First-principles data

With HSE06 on r²SCAN geometries, we obtain for a Zn atom (bonded to 4 O; 3.74 Å from the defect) at an O vacancy with one H 4.2 Å away (charge -1; as H on metal; the missing O was bonded to 4 Zn; the metals nearest to the vacant site are Zn at 1.5 Å, Zn at 1.7 Å, In at 2.1 Å, Zn at 2.7 Å and Zn at 3.3 Å) in amorphous In-Ga-Zn oxide (In:Ga:Zn = 1:1:4) (remark: such values missed their lab check; a learned potential made the glass; it may ionize in a larger cell; metals trap two of the electrons, and in HSE06 such forms are almost never as stable as charge +1) a ⁶⁷Zn quadrupole coupling C_Q (eQV_zz/h) of -15.2 MHz.
With RPBE, we obtain for a single Co adatom on Ta(110) with Ti in a quarter of its top layer (remark: not checked against measurements; functionals disagree on its spin; the added element's arrangement is assumed) a lowest hopping diffusion barrier of 0.533 eV and an adatom–surface atom exchange barrier, E_ex of 1.292 eV.
With r2SCAN meta-GGA, we obtain for S diffusion along the Σ17 (410)[001] symmetric tilt grain boundary in fcc Cu (remark: this method missed its lab check) an energy of substitutional S above the most favourable S configuration there of 0.00 eV, an energy difference between the substitutional S–vacancy pair on Cu sites and the most stable state of S there of 0.04 eV and a relative energy of the S interstitial or interstitialcy, referenced to the most stable S state there of 0.20 eV.
Calculations on Mn on Si's site in ZrSiO4 (I41/amd) with DD-RSH-CAM yield a d_NN(Mn–O) at q = +3 of 1.62 Å, a magnitude of the Mn displacement from its lattice site for defect charge +3 of 0.16 Å, a d_NN(Mn–O) at q = +1 of 1.65 Å, a magnitude of the Mn displacement from its lattice site for defect charge +1 of 0.00 Å, a d_NN(Mn–O) at q = 0 of 1.73 Å and a magnitude of the Mn displacement from its lattice site for defect charge 0 of 0.00 Å.
With ωB97X-D3(BJ), we obtain for the reactant adduct in the vapor-phase protolysis step MoF5 + CH3OH → Mo(CH3O)F4 + HF (doublet) a ΔS with respect to the free reactants at 298 K and 1 bar of -158.6 J/(mol K), a total Hirshfeld charge of the reactant 1 fragment of -0.26 e and an excess of spin-up over spin-down electrons on the first reactant's atoms of 0.99.
With r²SCAN on r²SCAN+rVV10 geometries, we obtain for the reaction Si-N + HBr → Si-Br + H-N of one molecule with one Si-N bond in amorphous SiOCN with 11 at.% H (Si40O40N18C10H14 model) (at one 1.75 Å bond picked for a low transition state and for a low product, with the attacked Si bonded to 2 O and 2 N, and the leaving N to 3 Si at angles of 125° and 126° to the bond) (remark: barely checked against measurements; the glass is a bond-switching model; probably about 0.2 eV too low, to judge by coupled cluster on molecules; the highest of 2 saddles) an E_TS (vs. free gas + empty glass) of 0.63 eV and an activation energy relative to the molecule's lowest-energy state next to the bond of 0.91 eV.
With HSE06 hybrid DFT, we obtain for oxygen vacancy with incorporated sulfur near the interface between amorphous HfO2 and the amorphous InGaZnO4 beneath it (5.7 Å into the amorphous HfO2 from interface 1) (remark: one site in one model) a M_tot (spin) for charge state 0 of 0.00 μB, a shortest bond length of the S atom, to Hf, charge state 0 of 2.431 Å and an atomic charge of S in the intrinsic atomic orbital basis, charge state 0 of -0.48 e.
With LAK on r²SCAN geometries, we obtain for an O atom (bonded to 1 In, 1 Ga and 2 Zn at 1.86 to 2.43 Å) in amorphous indium gallium zinc oxide with an atomic ratio of In:Ga:Zn = 2:1:2 (defect-free, quenched sample 7) (remark: such values missed their lab check; a learned potential made the glass; the sign means little, as η is near 1) a ¹⁷O QCC (C_Q) of 3.02 MHz.
With DFT (PBEsol), we obtain for an ordered alloy with Sc on 1 of 16 Mo sites in Mo (Im-3m) (neutral Mo15Sc cell of symmetry Pm-3m, in tension along [100], other stresses relaxed) (remark: not checked against measurements; earlier instabilities weren't tested) a tensile σ_ideal (first true-stress peak) of 28.0 GPa, an engineering tensile strain at peak stress of 13.2 % and a relative change in ideal tensile strength (ITS) compared with the undoped material of -7.1 %.
Calculations on an O atom (bonded to 1 In and 2 Zn; 3.32 Å from the defect) at interstitial H (charge +1; as a hydroxyl; nearest metals Ga at 2.7 Å, Ga at 2.7 Å, In at 2.8 Å, In at 2.8 Å and In at 3.0 Å) in amorphous In-Ga-Zn oxide (In:Ga:Zn = 4:1:1) with LAK on r²SCAN geometries (remark: such values missed their lab check; a learned potential made the glass) yield a ¹⁷O QCC (C_Q) of 5.00 MHz.
With HSE06 on r²SCAN geometries, we obtain for As on Si's site at the threading edge (a-type) dislocation in CSi (P6_3mc) (4H polytype, Burgers vector 1/3⟨11-20⟩, line along [0001], glide plane (1-100), lowest core structure found, one defect per 10.1 Å of line) (remark: the same calculation in r2SCAN missed its lab check in Si; may not be converged with the cell's size; a better reconstructed core would probably bind less) a defect–dislocation interaction energy at E_F = E_g/2 above the VBM, attraction counted as positive, charge 0 at the core and +1 in bulk of 1.46 eV and a binding energy to the dislocation in charge state +1 (positive = attractive) of 1.06 eV.
Calculations on an In atom (bonded to 5 O; 3.91 Å from the defect) at an O vacancy with one H 2.0 Å away (charge -1; as H on metal; the missing O was bonded to 1 In and 3 Zn; the metals nearest to the vacant site are In at 1.6 Å, Zn at 1.9 Å, Zn at 2.1 Å, Zn at 2.6 Å and Zn at 3.3 Å) in amorphous In-Zn oxide (In:Zn = 1:1) with r2SCAN meta-GGA (remark: such values missed their lab check, which had only other elements; a learned potential made the glass; it may ionize in a larger cell; metals trap two of the electrons, and in HSE06 such forms are almost never as stable as charge +1) yield a quadrupole coupling constant C_Q of ¹¹⁵In of -243 MHz and an asymmetry parameter of the nuclear quadrupole interaction of 0.83.
With r2SCAN meta-GGA, we obtain for C diffusion along the Rh(111)/Ta-terminated WC-type TaN(0001) coincidence interface (matched at 16:13 surface cells, rotated by 13.9°, TaN strained by 1.5% and 1.5%) (remark: this method missed its lab check; an idealized interface) an E_m of interstitial C along [-101] of 2.12 eV and an E_m of interstitial C along [1-21] of 2.12 eV.
Calculations on a surface Hf atom (bonded to 6 O, and to O of the adsorbate; 1.1 Å below the adsorbate-free surface's top heavy atom) beside intact adsorbed N2O on bare monoclinic-phase HfO2 (001) substrate (coverage 0.95 per nm²) with PBEsol ΔSCF on r²SCAN+rVV10 geometries (remark: its lab check passed, but had no case like this; the surface is metastable, as it has a lower form; less sure for a transition metal in a compound) yield a Hf 4f7/2 binding energy shift relative to the substrate peak of 0.17 eV.
With RPBE on r²SCAN geometries, we obtain for Pd on V's site in V2N (P-31m) (remark: not checked against measurements) a Pd impurity formation energy, referenced to bulk Pd and bulk V of 2.81 eV.
Calculations on the aqueous oxidation of the Si-Ge bond of SiH3-GeH3 (a cluster model of SiGe) by H2O2 with NH3 (3 further explicit waters, etchant at 1 mol/L, its parts already together, multistep oxidation) with ωB97M-V/SMD//B3LYP-D4 (remark: this method missed its lab check; ωB97M-V's barriers for Ge and SiGe are far above those from measured etch rates) yield an in vacuo electronic energy contribution to the free energy of activation at 25 °C of 56.8 kJ mol⁻¹, a continuum solvation correction ΔΔG_solv to the free-energy barrier at 25 °C of -29.8 kJ mol⁻¹, a zero-point correction to the Gibbs free energy barrier at 25 °C of 6.0 kJ mol⁻¹, a thermal enthalpy contribution to ΔG‡ at 25 °C of 0.4 kJ mol⁻¹ and an entropic barrier −TΔS‡ at 25 °C of 48.9 kJ mol⁻¹.
With CCSD(T)//ωB97X-D3(BJ), we obtain for the gas-phase ion-pair formation e⁻ + AlMe2(StBu) → AlMe2⁺ + StBu⁻ + e⁻ (remark: not checked against measurements) a thermochemical reaction threshold ΔE(0 K) of 8.12 eV.
With HISS, we obtain for a Si dangling bond (Si₂Ge back-bonds) near the interface of HfO2/SiO2 with Si0.75Ge0.25(001) strained to the Si lattice (0.4 Å into the Si0.75Ge0.25 from interface 1, the upper (001) face of Si0.75Ge0.25 against SiO2, total charge 0, reaction: Si-H + H2O → Si-OH + H2) (remark: one path at one site in one model; the molecule starts bonded to another atom; not checked against measurements) a forward energy barrier of 3.25 eV.
With PBEsol on HSE06 geometries, we obtain for Mn_Ti in anatase O2Ti (charge +1, spin 2, about Cs symmetry, nucleus: Ti with 6 O at 1.91 to 1.99 Å, 3.0 Å from the atom with the most spin) (remark: a lower, rearranged state exists; a state with opposed spins is lower; the ground state is unsure; not a gapped ground state in this method) a net spin within the atom's Voronoi cell of 0.015 electrons.
With r²SCAN-D4/SMD//B3LYP-D4, we obtain for Ge–Si bond oxidation by aqueous H2O2/HF in the GeH(SiH3)(OH)-SiH3 cluster model of SiGe (3 further explicit waters, etchant at 1 mol/L, its parts already together, an alternative to the lowest path found, multistep oxidation) (remark: this method missed its lab check; ωB97M-V's barriers for Ge and SiGe are far above those from measured etch rates) an activation free energy at 25 °C (largest rise from the reactants or any earlier minimum) of 59.6 kJ mol⁻¹.
With r²SCAN on HSE06 geometries, we obtain for the V_Ga–H_i center in GaP (charge 0, spin 1, about C3v symmetry) (remark: such values missed their lab check; not corrected for spin contamination) an axial ZFS D_SS from the spin-spin interaction alone of 655 MHz and a magnitude of the spin-spin contribution to the fine-structure parameter E of 0.00 MHz.
With HSE06 hybrid DFT, we obtain for the V_N + 2H defect close to the Si3N4/Si(001) interface (2.1 Å into the amorphous Si3N4 from interface 1) (remark: one site in one model; not checked against measurements) a binding energy of 2 H relative to free atoms (positive = bound), in charge state 0 before and after of 5.51 eV.
Calculations on W_Ti at the coincidence-site interface between C54 TiSi2(001) and bilayer graphene (one solute atom per 0.59 nm², matched at 1:4 surface cells, rotated by 0.1°, graphene strained by -2.8% and -3.4%, with a the shortest axis and c the longest) with r²SCAN+rVV10 (remark: not checked against measurements; an idealized interface, with no sites tried inside the graphene; the fracture surfaces are metastable) yield a free-surface segregation energy (substitutional, bulk TiSi2 reference, solute on the TiSi2 fracture face, negative = binding) of 0.08 eV.
Calculations on a free-standing 3.07 nm thick (100) film of CoSi (P2_13) (56 atomic layers, both faces Co/Si-terminated and cut 1.32 Å above the next Co/Si layer, 300 K, current along the less conductive in-plane <100> axis) with PBEsol on rescaled r²SCAN geometries (remark: not checked against measurements; functionals differ widely on its moments) yield a Sharvin conductance per unit width of 5.35 G₀/nm, a conductance per unit cross-section in the ballistic limit of 0.135 ×10¹⁵ S/m², a bulk-normalized ballistic conductance per area of 1.78, a bulk-normalized conductivity (CRTA, same τ as bulk) of 1.37 and a percentage of ballistic conductance carried by majority-spin electrons of 45 %.